Compound & Space group & Case & Theory & Remark & Lowest ω$_{opt}$(Γ) (< 0 if imaginary) [cm⁻¹] \\
\hline
gallium antimonide (GaSb) & - & isolated sheet & DFT (PBE) & - & -100.7 \\
cesium barium indium phosphide (CsBaInP$_2$) & P$\bar{4}$m2 & - & PET-OMAD-S (machine-learned potential) & - & -41.42 \\
W$_2$O$_3$Te$_3$ & Cmm2 & - & PET-MAD-S 1.6 (machine-learned potential) & doubtful: it relaxed to a cell whose proportions differ from the given one's by over 8% & 26.40 \\
gallium indium antimonide (Ga$_2$InSb$_3$) & P3m1 & - & DFT (PBEsol) & - & 32.83 \\
cubic KTaO$_3$ & - & +1.6% (111) biaxial strain & MACE-MPA-0 (machine-learned potential) & - & -116.2 \\
silver thallium iodide (AgTlI$_2$) & I4/mcm & +1% (001) biaxial strain & DFT (PBEsol) & - & 17.30 \\
indium aluminum phosphide (In$_5$AlP$_6$) & P3m1 & - & DFT (PBE) & - & 37.30 \\
MgSiO$_3$ & R3c & uniaxial [1$\bar{1}$00] strain of -1.6% & DFT (PBEsol) & - & 273.0 \\
L12 ZrIr$_3$ & - & +1% (001) biaxial strain & r2SCAN meta-GGA & doubtful: differences from other cells or methods may come from unequal k-meshes, smearings or other settings & 134.1 \\
Hf$_3$SiNb$_2$N$_6$ & P$\bar{3}$m1 & - & MACE-MPA-0 (machine-learned potential) & - & -133.3 \\
lead strontium fluoride (PbSrF$_4$) & R$\bar{3}$m & at the lattice parameters of BaSrF$_4$ & DFT (PBEsol) & - & 54.43 \\
ordered CoPdGe$_{0.5}$Si$_{1.5}$ & Pm & - & PET-OMat-S (machine-learned potential) & - & 117.1 \\